Task: estimate the RPBE ΔSCF on r2SCAN+rVV10 geometries result for a C atom (bonded to H and 2 C; one of 2 alike) of intact adsorbed Mo(C6H6)2 on bare Ru(0001) slab (coverage 0.99 per nm²) (remark: not checked against measurements; partly dissociated, with a bond stretched by over 18%; at best metastable, as a reacted form is lower).
Answer: core-level C 1s binding-energy shift (relative to C bonded to H, 2 C and Mo in gaseous Mo(C6H6)2, after adding the adsorbate-free surface's work function) -0.73 eV

Q: What does LAK give for NiAs-type SnCu [P63/mmc, No. 194] (r2SCAN structure)?
A: The product ρλ of resistivity and mean free path (constant mean free path, along a) is 9.12 ×10⁻¹⁶ Ω m², the product ρλ of resistivity and mean free path (constant mean free path, along c) is 10.6 ×10⁻¹⁶ Ω m² and the product ρλ of resistivity and mean free path (constant mean free path, from the conductivity's mean over directions) is 9.56 ×10⁻¹⁶ Ω m².

Task: estimate the RPBE//PBE0-D3(BJ) result for the gas-phase reaction Hf(N(CH3)2)3Cp → HfH(N(CH3)2)2Cp + CH3NCH2 (remark: not checked against measurements).
Answer: reaction enthalpy at 298 K 129.0 kJ/mol

Q: What does r2SCAN + Boltzmann transport give for AlB2-type scandium diboride (remark: this method missed its lab check)?
A: The electron mean free path at 295 K, as ρλ over the phonon-limited resistivity (along a) is 12.2 nm, the electron mean free path at 295 K, as ρλ over the phonon-limited resistivity (along c) is 13.4 nm, the current-weighted electron mean free path at 295 K (along a) is 13.5 nm and the current-weighted electron mean free path at 295 K (along c) is 14.8 nm.

Task: estimate the RPBE//rev-vdW-DF2 result for adsorbed CO on the Al-terminated (001) surface of θ-CuAl2 (1.46 nm² cell) (remark: not checked against measurements; the surface itself rearranges; at best metastable in rev-vdW-DF2).
Answer: mean adsorption energy per adsorbate (negative if bound) (11.6 per nm²) -0.11 eV

Q: What does r2SCAN+rVV10//rev-vdW-DF2 give for Al(CH3CH(CH2)CH3)2Cl* → Al(CH3CH(CH2)CH3)2* + Cl* on the Al-terminated γ-TiAl(110) surface (remark: the same calculation in rev-vdW-DF2 missed its lab check; the slab's lower magnetic state isn't used)?
A: The activation barrier from the adsorbed reactant is 0.23 eV and the energy of the transition state relative to the gas-phase reactant is -1.44 eV.

Q: What does r2SCAN+rVV10 give for Si(OEt)4 adsorbed on bare CoSi2(111), ending in a Si-Co-Si trilayer (coverage 0.91 per nm², intact)?
A: The deformation energy of the surface is 0.13 eV, the deformation energy of the adsorbate is 4.96 eV, the interaction energy of the deformed adsorbate and surface is -6.77 eV and the nonlocal dispersion term of the adsorption energy is -0.97 eV.

Q: What does HSE06 on r2SCAN geometries give for an O atom (bonded to 3 In and 1 Zn at 1.93 to 2.41 Å) in amorphous In-Ga-Zn-O (In:Ga:Zn = 2:1:2) (defect-free, quenched sample 2) (remark: such values missed their lab check; a learned potential made the glass)?
A: The quadrupole coupling C_Q of ¹⁷O is 3.93 MHz.

Task: estimate the HSE06 hybrid DFT result for a substitutional arsenic impurity at the nitrogen site in monoclinic ordered In0.125Al0.875N [Cm, No. 8] (an ordered alloy, on the 2a site with 4 Al neighbours at a mean 1.94 Å) (remark: a further charge may be stable).
Answer: lowest stable charge 0.00 e

Task: estimate the ωB97M-V//ωB97X-D3(BJ) result for gaseous AlH2(OiPr) (name: dihydrido(isopropoxo)aluminium).
Answer: Al 3p share of the extra electron's orbital in the relaxed anion 67 %, Al 3s share of the extra electron's orbital in the relaxed anion 14 %, H 1s share of the extra electron's orbital in the relaxed anion 7 %, O 2p share of the extra electron's orbital in the relaxed anion 5 %, share of the extra electron's orbital in the relaxed anion that lies outside the free atoms' occupied shells 6 % and root-mean-square radius of the extra electron's orbital in the relaxed anion 2.3 Å

Task: estimate the r2SCAN+rVV10 result for the reaction Si3H8(g) + H* → SiH3* + Si2H6(g) (exchange with a surface group; the molecule's Si atom gives one of its own H atoms to the leaving group, and takes the surface's) at a surface Si atom on hydrogen-terminated Si(111) surface (1.15 nm² cell).
Answer: zero-point correction to the activation barrier (from the adsorbed state) -0.05 eV, zero-point correction to the transition-state energy (relative to the separated reactants) -0.03 eV, zero-point correction to the adsorption energy before reaction 0.02 eV and zero-point correction to the reaction energy (from the separated reactants to the separated products) 0.00 eV

Task: estimate the B3LYP-D4/C-PCM result for the first intermediate in the aqueous cleavage of the W-O bond of WO2(OH)-OWO2OH (a cluster model of WO3) by HF2⁻ with NH4⁺ (3 further explicit waters, etchant at 1 mol/L, its parts already together, a path on which the metal first binds the new group; at this point: with the bond whole and a new group other than water on the metal).
Answer: W-O distance (bond to the leaving group) 1.975 Å, W-F distance (new bond) 2.134 Å and angle between the new bond and the bond to the leaving group 82 degrees

Q: What does r2SCAN ΔSCF on r2SCAN+rVV10 geometries give for a Cl atom (bonded to Ta, and to In of the surface) of intact adsorbed TaCl5 on am-InGaZnO4 with a surface OH concentration of 6.9 per nm² (coverage 0.86 per nm²) (remark: not checked against measurements; one small patch, and a learned potential made the glass; the surface is metastable, as it has a lower form; at best metastable, as a reacted form is lower; a bond of the surface opens)?
A: The core-level Cl 2p3/2 binding-energy shift (relative to Cl bonded to Ta in gaseous TaCl5, 2.27 Å from its heavy neighbour) is -2.55 eV, the initial-state part of the Cl 2p3/2 shift (relative to Cl bonded to Ta in gaseous TaCl5, 2.27 Å from its heavy neighbour) is -1.52 eV and the final-state (screening) part of the Cl 2p3/2 shift (relative to Cl bonded to Ta in gaseous TaCl5, 2.27 Å from its heavy neighbour) is -1.03 eV.

Task: estimate the ωB97M-V/SMD//B3LYP-D4 result for aqueous In-N scission with H3PO4 as the etching species (InCl2(H2O)-NH2 cluster for InN) (3 further explicit waters, etchant at 1 mol/L, a path on which the metal first binds the new group) (remark: this method missed its lab check; the metal has fewer neighbors than in many solids, so may react far more easily than its film; the metal may hold too few waters; ωB97M-V's barriers on metals are below measured ones).
Answer: Gibbs energy barrier at 25 °C (largest rise from the reactants or any minimum reached first) 68.2 kJ/mol and log10 of the Eyring rate per bond in s⁻¹ (25 °C, 1 mol/L of etchant) 0.8

Task: estimate the HSE06 on r2SCAN geometries result for an In atom (bonded to 5 O; 2.44 Å from the defect) at interstitial H (charge -1; as a hydroxyl; nearest metals Ga at 2.3 Å, In at 2.4 Å, In at 2.4 Å, Zn at 2.5 Å and Ga at 2.5 Å) in amorphous In-Ga-Zn-O (In:Ga:Zn = 2:2:1) (remark: such values missed their lab check, which had only other elements; a learned potential made the glass; it may ionize in a larger cell; metals trap two of the electrons, and in HSE06 such forms are almost never as stable as charge +1; the sign means little, as η is near 1).
Answer: quadrupole coupling C_Q of ¹¹⁵In 165 MHz

Q: What does r2SCAN+rVV10 give for a 5-atom rhodium nucleus on the clean GaN(10-10) surface (lowest flat-lying form)?
A: The shortest Rh-Rh distance within the cluster is 2.33 Å, the shortest distance to a surface N atom is 1.96 Å, the net Bader charge on the cluster is 0.12 e, the net Hirshfeld spin moment on the cluster is 2.8 μB and the adhesion energy against the free cluster frozen in this shape (positive if bound) is 11.86 eV.

Task: estimate the rev-vdW-DF2 on r2SCAN+rVV10 geometries result for one Cl2 molecule in amorphous SiCN:H with a hydrogen content of 39 at.% (simulation cell Si36N22C28H54) (at one cell's lowest site, centred 2.8 Å from the nearest atom of the undisturbed glass, closest contact Cl to N 2.21 Å) (remark: not checked against measurements; the glass is a bond-switching model; for the intact gas, which may also react with the glass; the gas is partly an ion, which semilocal DFT favours).
Answer: solution energy (from the free gas, negative if bound) -1.06 eV

Task: estimate the r2SCAN+rVV10 result for WCl5 adsorbed on bare Cu(111) (0.88 nm² cell).
Answer: change in the cell's dipole moment on adsorption (positive if its positive end points outward) -0.36 e Å, change in work function on adsorption 0.78 eV, zero-point correction to the adsorption energy 0.00 eV and harmonic entropy of adsorption (250 °C, 1 bar) -187 J/(mol K)

Q: What does PBE0-D3(BJ)//ωB97X-D3(BJ) give for dissociative electron capture by gaseous SiHFClBr to give SiHFBr + Cl⁻ (remark: not checked against measurements)?
A: The thermochemical threshold energy at 0 K is 1.18 eV.

Q: What does r2SCAN+rVV10 give for a monolayer of NbOBr2 isostructural with NbOI2 (at -2% strain along the metal-oxygen chain axis with the other axis held, relaxed from a polar start) (remark: not checked against measurements; it has no polar well)?
A: The Nb-O distance (Nb with 6 neighbors) is 1.90 Å, the shortest Nb-Br distance (Nb with 6 neighbors) is 2.59 Å and the longest Nb-Br distance (Nb with 6 neighbors) is 2.69 Å.

Task: estimate the HSE06 ΔSCF on r2SCAN+rVV10 geometries result for an N atom (bonded to 2 C and Si) of gaseous (diethylamino)trimethylsilane (SiMe3(NEt2)) (isolated molecule).
Answer: core-level N 1s binding energy (from the vacuum level, calibrated to one measured line) 403.44 eV and core-level N 1s binding-energy shift (relative to N bonded to 3 H in gaseous NH3) -2.08 eV

Task: estimate the optB86b-vdW on r2SCAN geometries result for a substitutional germanium impurity at the aluminum site in cubic ruthenium aluminide (RuAl) [Pm-3m, No. 221] (remark: not checked against measurements).
Answer: solution energy (against bulk Ge and bulk Al) 0.45 eV

Q: What does HSE06 on r2SCAN geometries give for a Zn atom (neighbours O at 1.88, 1.95, 1.96 and 2.27 Å; nearest metal Ga at 2.94 Å; 4.4 Å from the defect) at an O vacancy (charge +1; the missing O was bonded to 3 Ga; nearest metals Ga at 1.7 Å, Ga at 1.9 Å, Ga at 2.2 Å, Ga at 3.4 Å and Ga at 3.5 Å) in amorphous In-Ga-Zn-O (In:Ga:Zn = 1:3:2) (remark: a learned potential made the glass; this form is never the stable one in HSE06)?
A: The net s spin on the atom (in its PAW sphere) is 0.001 electrons, the net p spin on the atom (in its PAW sphere) is 0.001 electrons and the net d spin on the atom (in its PAW sphere) is 0.001 electrons.

Task: estimate the r2SCAN-D4//PBE0-D3(BJ) result for the gas-phase reaction GeCl3(NEt2) → GeCl2(NEt2) + Cl.
Answer: bond dissociation enthalpy at 298 K 349.7 kJ/mol

Q: What does r2SCAN + Boltzmann transport with a constant mean free path give for pyrite-type nickel diarsenide (r2SCAN structure) (remark: this method missed its lab check)?
A: The ordinary weak-field Hall coefficient at 295 K (negative if electron-like) is 16.5 ×10⁻¹⁰ m³/C.

Task: estimate the transition-state theory on rev-vdW-DF2//r2SCAN+rVV10 result for the reaction O-H* + (O)2SiHCl* → (O)3SiH* + HCl (later ligand exchange; following O-H* + SiHCl3 → O-SiHCl2* + HCl and then O-H* + O-SiHCl2* → (O)2SiHCl* + HCl; the grafted Si is bonded to two O of the surface) on OH-covered a-SiO2 with 4.1 OH nm⁻² (1.45 nm² cell) (remark: r2SCAN+rVV10 missed its lab check on barriers; may be largely strain; one patch of a glass that a learned potential made).
Answer: log10 of the rate constant of crossing the barrier in s⁻¹ (100 °C) -13.0, log10 of the rate constant of crossing the barrier in s⁻¹ (200 °C) -7.7, log10 of the rate constant of crossing the barrier in s⁻¹ (300 °C) -4.2 and log10 of the rate constant of crossing the barrier in s⁻¹ (400 °C) -1.7

Q: What does HSE06 hybrid DFT give for a vacant oxygen site in magnesium oxide (MgO) (charge +1, spin 1/2, about Oh symmetry)?
A: The net spin on all the Mg atoms is 0.76 electrons and the net spin on all the O atoms is 0.24 electrons.

Task: estimate the r2SCAN meta-GGA result for a C dangling bond (backed by three Si) with added H near the interface of nitrided SiO2 on the polar faces of 4H-SiC (1.0 Å into the 4H-SiC from interface 2, the C face, (000-1), of 4H-SiC against nitrided SiO2) (remark: one site in one model; this method missed its lab check).
Answer: C-H bond length (charge state 0) 1.091 Å, harmonic C-H stretch wavenumber (charge state 0) 3085 cm-1, anharmonic C-H stretch wavenumber (charge state 0) 2967 cm-1, harmonic C-D stretch wavenumber (charge state 0) 2265 cm-1 and anharmonic C-D stretch wavenumber (charge state 0) 2201 cm-1

Q: What does HSE06//r2SCAN+rVV10 give for a single Mo adatom supported on a MoS2 monolayer sheet (remark: the same calculation in r2SCAN+rVV10 missed its lab check on barriers; functionals disagree on its spin)?
A: The hopping diffusion barrier in the easiest direction is 0.126 eV.

Task: estimate the DFT-LDA result for wurtzite ZnO doped with 66.7% Mg on the cation sites ((0001) film at -3% biaxial strain, one quasi-random Mg32Zn16O48 cell, single domain) (remark: not checked against measurements).
Answer: piezoelectric constant e33 1.18 C/m², piezoelectric constant e31 -0.76 C/m², piezoelectric constant e15 -0.62 C/m² and piezoelectric constant e31,f of a clamped film -1.30 C/m²

Task: estimate the rev-vdW-DF2 result for the surface reaction CH3CHC* + O* ⟶ CH2CHC* + OH* on the Co(0001) slab.
Answer: C-H distance in the transition state (breaking bond) 1.44 Å, H-O distance in the transition state (forming bond) 1.19 Å, magnitude of the transition state's imaginary frequency (rigid slab) 1382 cm-1, net Bader charge on the adsorbate in the transition state -1.19 e and zero-point correction to the forward barrier -0.15 eV

Task: estimate the r2SCAN-D4//ωB97X-D3(BJ) result for gaseous In(acac) (name: (acetylacetonato)indium) (remark: not checked against measurements; the ion is at best metastable).
Answer: adiabatic electron affinity 0.17 eV and anion vertical detachment energy 0.46 eV